First-principles data

formula  space group  case  method  result
Bi2O2Te  I4/mmm  -1.6% biaxial strain in the (110) plane  PBEsol  lowest zone-center optical phonon frequency (negative if imaginary) 54.27 cm^-1
MnAgF6  R-3  on the lattice of ReAgF6  PBEsol  lowest zone-center optical phonon frequency (negative if imaginary) 35.38 cm^-1
Ir2PtCuAl2  C2  -  PET-OMat-S (machine-learned potential)  lowest zone-center optical phonon frequency (negative if imaginary) 73.96 cm^-1
Y4Se3SCl4  Fmm2  +0.75% shear, axes [100] and [001]  rVV10  lowest zone-center optical phonon frequency (negative if imaginary) 58.73 cm^-1
V2Fe  P-3m1  in the unit cell of V2Ru  r2SCAN  lowest zone-center optical phonon frequency (negative if imaginary) 194.5 cm^-1
TiCuZnAl  F-43m  -  HSE06  lowest zone-center optical phonon frequency (negative if imaginary) 141.8 cm^-1
HfAuLi2  F-43m  in the unit cell of HfAuZn2  SevenNet-l3i5 (machine-learned potential)  lowest zone-center optical phonon frequency (negative if imaginary) 98.56 cm^-1
In3GaSbAs3  R3m  -  MACE-MPA-0 (machine-learned potential)  lowest zone-center optical phonon frequency (negative if imaginary) 33.15 cm^-1
α-aluminium arsenate  -  (0001) biaxial strain, ε_∥ = +1.5%, ε_⊥ = 0  PET-OMat-S (machine-learned potential)  lowest zone-center optical phonon frequency (negative if imaginary) 48.89 cm^-1
Bi2ScAlO6  R3  -  PBEsol  lowest zone-center optical phonon frequency (negative if imaginary) 78.30 cm^-1; average ε_∞ 6.247; static refractive index n(0) averaged over directions 2.499; birefringence (n_e − n_o) -0.072
HgSe (mercuric selenide)  Pnma  -1.5% isotropic strain within the (100) plane  rVV10  lowest zone-center optical phonon frequency (negative if imaginary) 17.40 cm^-1
CsRbBi2S4  C2  -  HSE06  lowest zone-center optical phonon frequency (negative if imaginary) 35.14 cm^-1